Computed values

Calculations on HfN2SeZr in C2/m, No. 12 with r2SCAN+D3(BJ)+SOC yield an energy relative to the composition-weighted average of Hf2N2Se and Zr2N2Se in their P-3m1 forms of 0.193 meV per atom.